DFT results

Calculations on the (011) face of TaTiO4 [P21/c] with DFT (r2SCAN) yield a work function of 4.2 eV.
With DFT (PBEsol), we obtain for the (114) face of Be4OsFe5Si6 [P4/mmm] (no spin) a work function of 4.9 eV.
With DFT (r2SCAN), we obtain for the (101) face of Ba3RbO2 [Pmmn] a work function of 2.2 eV.
With DFT (r2SCAN), we obtain for the (10-10) face of Zn3Mn [P63/mmc] a work function of 4.4 eV.
With r2SCAN+D4, we obtain for the (01-14) face of BiLi6Te2 [P-3m1] a work function of 3.8 eV.
With DFT-LDA, we obtain for the (331) surface of ErHg2In [Fm-3m] a work function of 4.4 eV.
With r2SCAN+rVV10, we obtain for the (20-1) surface of NbS2 [C2/m] a work function of 5.6 eV.
Calculations on the (001) face of BiRu2Y5 [I4/mcm] with r2SCAN+rVV10 yield a work function of 3.8 eV.
With r2SCAN+rVV10, we obtain for the (0001) face of In3Se4 [R-3m] a work function of 5.2 eV.
With DFT (r2SCAN), we obtain for the (112) face of Al2Nb2ZrHf3 [Pmmm] a work function of 4.3 eV.
With DFT (r2SCAN), we obtain for the (103) face of RhHoGe2 [Immm] a work function of 4.1 eV.
Calculations on the (112) face of InRhMg [P42/mmc] with DFT (r2SCAN) yield a work function of 4.0 eV.
With DFT-LDA, we obtain for the (110) face of TiCoTe [F-43m] (no spin) a work function of 4.2 eV.
In the lab, TiSi2 (Fddd) shows a work function of 4 eV. Calculations on the (010) face of C49-TiSi2 with DFT (r2SCAN) yield a work function of 4.2 eV.
With DFT (r2SCAN), we obtain for the (02-21) face of ZnPd3Ca2 [R-3m] a work function of 3.4 eV.
Calculations on the (01-13) face of Mo4N2H [P-3m1] with DFT (r2SCAN) yield a work function of 4.0 eV.